First-principles data

1. ordered GaP0.2As0.8 (space group R3m): GGA-PBE volume 23 Å³ per atom
2. KInTe2 (1 0 1) (space group I4/mcm), 5.7 Å film: HSE06@PBE ionization energy 4.9 eV
3. CdSn5O6 (space group Pmm2), two-dimensional (2D) nanosheet, 1 layer: r²SCAN (remark: doubtful: it includes the strain energy of another functional's geometry) formation energy -1.2 eV per atom
4. Zr2InN3 (space group Immm): GGA-PBE density 7.462 g/cm³, mean distance to the nearest neighbour 2.312 Å, lattice constant a 3.262 Å, lattice constant b 4.623 Å, lattice constant c 10.02 Å, mean distance from Zr to its 6 nearest neighbours 2.321 Å
5. ordered Mg0.5Zn0.5O (space group Pmma), Al_{Zn} defect, under +2% of biaxial strain in the (100) plane ({0001} on the underlying hexagonal axes), 25% Al: PBE+D3 calculated widest gap near the Fermi level 1.367 eV, calculated gap between filled and empty levels 0.000 eV; vs experiment: Mg0.5Zn0.5O (alloy): band gap = 4.5 eV (film, metastable solid solution)
6. TaW2CN2 (space group Cm): SevenNet-l3i5 (machine-learned potential) shear modulus (Hill average) 142.5 GPa, Young's modulus (Hill average) 377.9 GPa
7. α-arsenic tritelluride (1 0 0) (space group C2/m), 7.0 Å film: GGA-PBEsol electron affinity 4.3 eV
8. Ti2VC3 (space group Immm): GGA-PBE density of states within about 0.4 eV of the Fermi level 0.318 states/eV per atom